Computed values

| formula | symmetry | theory | result |
|---|---|---|---|
| CoGaGe | No. 129 | r²SCAN | volume 14 Å³ per atom |
| Y5B | No. 63 | r²SCAN | largest atomic moment 0.05 μB; magnetisation 0.00 T; size of the spin polarisation at Fermi level 0.00 %; lead of parallel spins over the best other order -32 meV per magnetic atom |